Computed values

amorphous SnO<sub>2</sub>-GeO<sub>2</sub>-ZnO (28 mol% GeO<sub>2</sub> and 22 mol% ZnO, balance SnO<sub>2</sub>) | r²SCAN+rVV10 (remark: a learned potential made the glass) | density: 5.745 g/cm³ | Young's modulus: 102 GPa | mean coordination of the cations: 5.22 | mean bond length: 1.993 Å | formation energy: -1.70 eV/atom
amorphous Y<sub>2</sub>O<sub>3</sub>-Al<sub>2</sub>O<sub>3</sub>-ZrO<sub>2</sub> (27.6 mol% ZrO<sub>2</sub> and 24.1 mol% Al<sub>2</sub>O<sub>3</sub>, balance Y<sub>2</sub>O<sub>3</sub>) | r2SCAN meta-GGA (remark: a learned potential made the glass) | static dielectric constant: 17.1
amorphous Si58N42 at 2.717 g/cm³ | r²SCAN+rVV10 (remark: a learned potential made the glass) | Young's modulus: 193 GPa | mean coordination: 3.58 | mean bond length: 1.935 Å | formation energy: -0.661 eV/atom | pressure: -2.5 GPa
amorphous Te<sub>54</sub>Si<sub>29</sub>Ge<sub>17</sub> | r²SCAN with HSE06's shift (remark: a learned potential made the glass; this method failed a lab check: Tauc gap, between like materials) | theoretical Tauc gap: 0.914 eV